DFT results

Q: What does r2SCAN meta-GGA give for Ni<sub>3</sub>CuIn<sub>2</sub> (space group P-6m2, No. 187)?
A: The energy of formation is 0.0 eV/atom.